Simulation summary

## La$_{4}$CoAl (F$\bar{4}$3m)
DFT (r2SCAN) results
states at the Fermi level: 1.01 per eV per atom

## RbTlSr$_{2}$I$_{6}$ (R3)
r2SCAN+rVV10 results
field gradient Vzz (Rb): 1.84 ×10²¹ V/m²
field gradient's asymmetry (Rb): 0.00
quadrupole coupling size (Rb): 5.93 MHz
highest NQR line (Rb): 2.97 MHz
field gradient Vzz (Tl): 2.61 ×10²¹ V/m²
field gradient's asymmetry (Tl): 0.00